DFT results

* arsenic (space group P2/m): r2SCAN meta-GGA spin polarisation of the current, negative for the minority spin 0.0 %
* LaPtGe (space group I4_1md): r2SCAN meta-GGA spin polarisation of the current, negative for the minority spin 0.0 %
* GdPd7B2 (space group C222): r2SCAN meta-GGA spin polarisation of the current, negative for the minority spin 0.0 %
* Sc4Hf3Os5 (space group P4/mmm): r2SCAN meta-GGA spin polarisation of the current, negative for the minority spin 0.0 %
* Mo2NiRuP2 (space group P-62m): r2SCAN meta-GGA spin polarisation of the current, negative for the minority spin 0.0 %
* Pt5Bi4Te2 (space group P-3m1): r²SCAN+rVV10 spin polarisation of the current, negative for the minority spin 0.0 %
* AuIn2 (space group Fm-3m): r2SCAN meta-GGA spin polarisation of the current, negative for the minority spin 0.0 %